Calculated properties

| Formula | Symmetry | Case | Functional | Average DOS within approximately ±0.2 eV of the Fermi level [states/eV per atom] | Highest spin magnetic moment among all atomic sites [μ_B] | Strain-induced change in total energy [meV/atom] | Shear stress component [GPa] |
|---|---|---|---|---|---|---|---|
| Sc₂MnS₄Cl₂ | I4/mmm, tetragonal | under +0.75% shear between [110] and [001] | LDA | 0.513 | 3.641 | -6.193 | -0.221 |